## Mo((CH3)3CN)2(N(CH3)2)2 adsorbed on Mo(110) precovered with 2.3 (CH3)3CN per nm², 1.75 nm² of surface per periodic cell
rev-vdW-DF2 results
remark: a rough estimate, and no saddle; the path's top lies elsewhere
energy to press the molecule through the layer, relative to the gas: 0.58 eV

## TiI4 adsorbed on Al-terminated Al3Ti(110) precovered with 7.1 CH3 per nm², 1.4 nm² cell
RPBE//rev-vdW-DF2 results
remark: the layer has a lower arrangement that the search missed; the search may have missed a lower arrangement of the layer; the layer is metastable; a rough estimate, and no saddle; the path's top lies elsewhere
energy to press the molecule through the layer, relative to the gas: 4.09 eV